Calculations on β-Ga2O3 (C2/m) with Hf on 8.33% of the Ga sites (3.2×10²¹ cm⁻³) (periodic array of neutral dopants, site beside 6 O, at the undoped r2SCAN lattice, no spin-orbit coupling) with HSE06 on r²SCAN geometries (remark: not checked against measurements) yield a mean energy of the Hf d level in the conduction band relative to the VBM of 7.31 eV, a lower edge of the Hf d level in the conduction band relative to the VBM of 6.91 eV, a highest energy of the Hf d manifold in the CB relative to the VB edge of 7.84 eV, a fractional occupation of the Hf d level in the conduction band of 0.0 % and a Hf weight (Hf d level in CB) of 58 %.
With LAK on r²SCAN geometries, we obtain for hafnium-doped P6₃mc ZnO with 1.39% substitution on the zinc sublattice (5.9×10²⁰ dopant atoms/cm³) (periodically doped with neutral impurities, r2SCAN cell parameters from before doping, excluding SOC) (remark: not checked against measurements) a mean energy of the Hf d level in the conduction band relative to the VBM of 4.92 eV, a lower edge of the Hf d level in the conduction band relative to the VBM of 4.81 eV, a highest energy of the Hf d manifold in the CB relative to the VB edge of 5.02 eV, a fractional occupation of the Hf d level in the conduction band of 0.0 % and a Hf weight (Hf d level in CB) of 62 %.